Simulation summary

Calculations on F on O's site next to a vacancy of O in α-Al2O3 (R-3c) (charge -1) with DFT (r2SCAN) (remark: leaves out electrons in basins with no nucleus) yield a 2-atom average of the O net atomic charge (Bader) at 3.7 Å from the defect center of -1.67 e, an O Bader charge (one atom, 4.2 Å from the defect center) of -1.71 e and an O Bader charge (one atom, 4.3 Å from the defect center) of -1.70 e. Calculations on a defect pair of a S-for-O substitution and a F interstitial in monoclinic HfO2 (P21/c) (defect charge -1, O site with CN = 3, host d(O–Hf) = 2.04–2.14 Å) with DFT (r2SCAN) yield an O Bader charge (one atom, 3.1 Å from the defect center) of -1.29 e, a 2-atom average of the O net atomic charge (Bader) at 3.2 Å from the defect center of -1.35 e, a 2-atom average of the O net atomic charge (Bader) at 3.4 Å from the defect center of -1.31 e, a Hf Bader charge (one atom, 3.6 Å from the defect center) of 2.67 e, a Hf Bader charge (one atom, 3.7 Å from the defect center) of 2.62 e and a net Bader charge of one oxygen atom located 3.8 Å from the center of the defect, for the lower-valued of 2 kinds of site there of -1.35 e. Calculations on a surface O atom (bonded to Si, and to C of the adsorbate; 1.8 Å below the adsorbate-free surface's top heavy atom) beside reacted CF2 (inserted into a surface Si-O bond) on dehydrated a-SiO2 (strained, exposed Si sites, 1.4 free OH nm⁻²) (adsorbed at a surface density of 0.69 × 10¹⁴ per cm²) with r2SCAN on r2SCAN+rVV10 geometries (remark: one small patch, and a learned potential made the glass; the surface is metastable, as it has a lower form; other products may be lower) yield an initial-state Bader charge of O (no core hole) of -1.41 e and a final-state Bader charge of O, including the core-hole charge of -0.80 e. Calculations on an O atom (in C5H8InO3; bonded to H and In; accepting an H bond from O) of the adsorbed product of the step O-In(acac)2* + H2O → O-In(OH)(acac)* + Hacac (earlier: In(acac)3 binds at O-H and loses acac as Hacac) on non-crystalline InGaZnO4 carrying 6.9 OH per nm² of surface (adsorbed at a surface density of 0.86 × 10¹⁴ per cm²) with r2SCAN on r2SCAN+rVV10 geometries (remark: one small patch, and a learned potential made the glass; the surface is metastable, as it has a lower form; the product may have lower forms) yield an initial-state Bader charge of O (no core hole) of -1.23 e, a final-state Bader charge of O, including the core-hole charge of -0.74 e and a core-hole-induced increase in the adsorbate's Bader electron count (overestimates CT) of 0.20.